Simulation summary

Task: estimate the r²SCAN result for polar orthorhombic (Pca21) HfO2 with Ba on 6.25% of the cation sites and Nb on 12.5% of the cation sites (zero pressure, one Hf26Nb4Ba2O64 SQS) (remark: not checked against measurements).
Answer: average high-frequency dielectric constant ε∞ 4.94

Task: estimate the HSE06 result for polar orthorhombic (Pca21) HfO2 with Mg on 6.25% of the cation sites and Nb on 12.5% of the cation sites (zero pressure, one Hf26Nb4Mg2O64 SQS) (remark: not checked against measurements).
Answer: average high-frequency dielectric constant ε∞ 4.53

Task: estimate the r2SCAN+rVV10 result for strontium-doped tetragonal Hf0.5Zr0.5O2 (P42/nmc), 3.12% of cation sites, with O vacancies on 1.56% (compensating) plus 1.56% (uncompensated) of O sites (zero pressure, one Zr16Hf15SrO62 SQS) (remark: not checked against measurements; the tetragonal cell is distorted, and is tetragonal only on average).
Answer: average high-frequency dielectric constant ε∞ 5.09

Task: estimate the r²SCAN result for monoclinic ZrO2 (P21/c) alloyed with Y and Mo at 6.25% and 3.12% of the metal sites, respectively (zero pressure, one Zr29Y2MoO64 SQS) (remark: not checked against measurements).
Answer: average high-frequency dielectric constant ε∞ 4.91

Task: estimate the r2SCAN+rVV10 result for tetragonal (P42/nmc) Hf0.5Zr0.5O2 with Gd on 12.5% of the cation sites and F on 6.25% of the anion sites (stress-free, one quasi-random Hf14Zr14Gd4O60F4 cell) (remark: not checked against measurements).
Answer: average high-frequency dielectric constant ε∞ 4.73

Task: estimate the r2SCAN+rVV10 result for Sc,H-codoped monoclinic HfO2 (P21/c) with Sc on 6.25% of cation sites and H on 3.12% of anion sites (zero pressure, one Hf30Sc2O62H2 SQS) (remark: not checked against measurements).
Answer: average high-frequency dielectric constant ε∞ 4.58

Q: What does HSE06 give for monoclinic Hf0.5Zr0.5O2 (P21/c) alloyed with Sc and V at 9.38% and 9.38% of the metal sites, respectively (zero pressure, one Hf13Zr13Sc3V3O64 SQS) (remark: not checked against measurements)?
A: The average high-frequency dielectric constant ε∞ is 4.55.

Q: What does r²SCAN give for polar orthorhombic (Pca21) Hf0.5Zr0.5O2 with Y on 12.5% of the cation sites and Mo on 6.25% of the cation sites (zero pressure, one Hf13Zr13Y4Mo2O64 SQS) (remark: not checked against measurements)?
A: The average high-frequency dielectric constant ε∞ is 4.94.

Q: What does r2SCAN+rVV10 give for polar o-Hf0.75Zr0.25O2 with 12.5% of the cations replaced by Ga and 3.12% of the O sites left vacant as compensation (zero pressure, one Hf21Zr7Ga4O62 SQS) (remark: not checked against measurements)?
A: The average high-frequency dielectric constant ε∞ is 4.66.

Task: estimate the HSE06 result for magnesium-doped tetragonal ZrO2 (P42/nmc), 3.12% of cation sites, with O vacancies on 1.56% (compensating) plus 3.12% (uncompensated) of O sites (zero pressure, one Zr31MgO61 SQS) (remark: not checked against measurements).
Answer: average high-frequency dielectric constant ε∞ 5.02

Q: What does r2SCAN+rVV10 give for ZrO2 in the tetragonal P42/nmc structure with Sc replacing 12.5% of the cations, charge-balanced by vacancies on 3.12% of the O sites (epitaxially strained to the (111) plane of the polar phase at +2% biaxial strain, in its own lowest-energy orientation, single Zr28Sc4O62 SQS) (remark: not checked against measurements; the tetragonal cell is distorted, and is tetragonal only on average)?
A: The average high-frequency dielectric constant ε∞ is 4.95.

Task: estimate the LDA result for Al,Cl-codoped monoclinic ZrO2 (P21/c) with Al on 6.25% of cation sites and Cl on 3.12% of anion sites (zero pressure, one Zr30Al2O62Cl2 SQS) (remark: not checked against measurements).
Answer: average high-frequency dielectric constant ε∞ 5.23